Within r2SCAN+D3(BJ)-ATM, orthorhombic HfTa₂Nb₂N₅ [Amm2] (remark: doubtful: it includes the strain energy of another functional's geometry) is found to have a relative energy vs. the I4mm ordering with 40% heteroatomic pairs of 13.49 meV per atom.